First-principles data

- trigonal ordered TiSe₀.₂₅Te₁.₇₅ [#156]: HSE06 (remark: doubtful: the gap is so narrow that the bands may be crossed or inverted) calculated direct gap Eg,dir 1.058 eV
- Hf4ZrSSe9 [P3m1]: r2SCAN+D3(BJ) calculated direct gap Eg,dir 1.221 eV
- monoclinic InAl₂Cu₄BS₈ [#5], +1% (001) biaxial strain: DD-r2SCANH calculated direct gap Eg,dir 2.692 eV
- triclinic KIBr₆ [#2]: RS-DDH calculated direct gap Eg,dir 3.422 eV
- GeSi5 [P-3m1]: r2SCAN calculated direct gap Eg,dir 1.391 eV
- PdSBr [C2/m], +3% biaxial strain in the (001) plane, other dimensions held: vdW-DF-cx calculated direct gap Eg,dir 0.816 eV
- Cd3Zn2STe4 [Cm], at 2 GPa: HSE06 calculated direct gap Eg,dir 1.712 eV, reciprocal of the direction-averaged inverse hole effective mass 0.264 m_0
- tetragonal UNa₄O₅ [#87], uniaxial [001] strain of +1.5%: r2SCAN0 calculated direct gap Eg,dir 5.117 eV
- orthorhombic CuBiBaS₃ [#63]: HSE06 calculated direct gap Eg,dir 2.313 eV
- monoclinic C₈H₁₀P₂ [#14]: HSE06+D3(BJ) calculated direct gap Eg,dir 4.535 eV
- hexagonal diamond elemental silicon, applied [0001]–[11̄00] shear of +2.25%: GFN1-xTB (tight binding) calculated direct gap Eg,dir 0.847 eV; vs lab value: unstrained Si (phase not stated): smallest direct gap = 3.4 eV (4.2 K, at Γ point)
- CuAgB2Se4 [I-4]: WC calculated direct gap Eg,dir 1.659 eV